{"formula": "O(2×2)/Ru(0001) surface with hcp-site O at 1/4 ML coverage", "case": "surface Ru atom (bonded to H and 9 Ru; 1.2 Å below the adsorbate-free surface's top heavy atom) beside intact adsorbed AlH3(NMe3), surface coverage 0.99 nm⁻²", "xc": "PBEsol ΔSCF on r²SCAN+rVV10 geometries", "remark": "its lab check passed, but had no case like this; at best metastable, as a reacted form is lower", "ruthenium 3d5/2 electron binding energy below the Fermi level after calibration against a single experimental peak [eV]": 279.67, "Ru 3d5/2 BE shift from the substrate signal [eV]": -0.32}